Simulation summary

Calculations on Zn on Si's site next to interstitial O in diamond cubic Si [Fd-3m] (charge -1, spin 1/2, about Cs symmetry, nucleus: O with 2 Si at 1.63 Å, part of the defect, 1.63 Å from the atom with the most spin) with r2SCAN on HSE06 geometries yield a nuclear quadrupole coupling constant of ¹⁷O of -5.06 MHz and a ∫(ρ↑ − ρ↓) dV over the atom's Voronoi cell of 0.043 electrons.